Computed values

When Pd3BiSb2 (space group Cmcm) is calculated with r²SCAN, the number of electrons in occupied 5s states per Sb atom is 1.7, the centre of gravity of the occupied Sb 5s states with respect to the Fermi energy is -9.63 eV, the number of electrons in occupied 5p states per Sb atom is 3.2 and the centre of gravity of the occupied Sb 5p states with respect to the Fermi energy is -3.58 eV.
We ran r2SCAN+rVV10 on Te2O3F3 (space group R-3) and found that its number of electrons in occupied 5s states per Te atom is 1.3, its band center ε_5s − E_VBM of occupied Te states is -7.89 eV, its number of electrons in occupied 5p states per Te atom is 1.6, its band center ε_5p − E_VBM of occupied Te states is -4.44 eV, its number of electrons in occupied 2p states per O atom is 5.0 and its band center ε_2p − E_VBM of occupied O states is -2.55 eV.
We ran r2SCAN+rVV10 on C6H6N2O4S (space group P21) and found that its number of electrons in occupied 2p states per C atom is 2.9, its band center ε_2p − E_VBM of occupied C states is -4.11 eV, its number of electrons in occupied 1s states per H atom is 0.6, its band center ε_1s − E_VBM of occupied H states is -5.63 eV, its number of electrons in occupied 2p states per O atom is 4.6 and its band center ε_2p − E_VBM of occupied O states is -2.71 eV.
We ran r²SCAN on ScRh3As2 (space group C2/m) and found that its number of electrons in occupied 4p states per As atom is 3.5 and its centre of gravity of the occupied As 4p states with respect to the Fermi energy is -4.94 eV.
We ran r2SCAN+U on Ba2CaCeGd2Cu2Ti2O14 (space group P4mm) and found that its number of electrons in occupied 5d states per Gd atom is 1.2, its band center ε_5d − E_VBM of occupied Gd states is -3.28 eV, its number of electrons in occupied 4f states per Gd atom is 7.1, its band center ε_4f − E_VBM of occupied Gd states is -3.35 eV, its number of electrons in occupied 3d states per Cu atom is 9.2 and its band center ε_3d − E_VBM of occupied Cu states is -4.07 eV.
We ran r²SCAN on La3Ag2Al4 (space group C2/m) and found that its number of electrons in occupied 5d states per La atom is 2.2, its centre of gravity of the occupied La 5d states with respect to the Fermi energy is -2.20 eV, its number of electrons in occupied 4f states per La atom is 0.1, its centre of gravity of the occupied La 4f states with respect to the Fermi energy is -1.58 eV, its number of electrons in occupied 4d states per Ag atom is 9.7 and its centre of gravity of the occupied Ag 4d states with respect to the Fermi energy is -5.32 eV.
We ran r²SCAN on YCoGa4 (space group Cmcm) and found that its number of electrons in occupied 4p states per Ga atom is 2.1 and its centre of gravity of the occupied Ga 4p states with respect to the Fermi energy is -3.60 eV.
We ran r2SCAN+rVV10 on Ba2MnS4 (space group I4/mmm) and found that its number of electrons in occupied 5p states per Ba atom is 6.0, its centre of gravity of the occupied Ba 5p states with respect to the Fermi energy is -11.82 eV, its number of electrons in occupied 3d states per Mn atom is 5.3, its centre of gravity of the occupied Mn 3d states with respect to the Fermi energy is -3.17 eV, its number of electrons in occupied 3p states per S atom is 5.0 and its centre of gravity of the occupied S 3p states with respect to the Fermi energy is -1.90 eV.